First-principles data

monoclinic ordered In₀.₅Ga₀.₅Te (Pm), sheet, number of layers: 2 by HSE06 -> electron affinity χ 3.8 eV